Simulation summary

When a Zn-for-Ga substitution (Zn_{Ga}) in wurtzite GaN (space group No. 186) (charge 0, spin 1/2, about Cs symmetry, nucleus: Ga with 4 N at 1.93 to 1.96 Å, 5.0 Å from the atom with the most spin, mean of 2 alike) is calculated with DD-PBE0 on HSE06 geometries, the ⁶⁹Ga quadrupole coupling constant is -4.46 MHz and the integrated spin magnetization in the atom's Voronoi volume is 0.002 electrons.